DFT results

- c-elemental silicon: DFT (PBE) computed electronic band gap 0.57 eV [observed: band gap = 1.1 eV (crystalline)]
- manganous oxide (space group R-3m, rhombohedral), -1.5% biaxial strain in the (0001) plane, other dimensions held: DFT (PBEsol) magnetic moment 0.00 μ_B/atom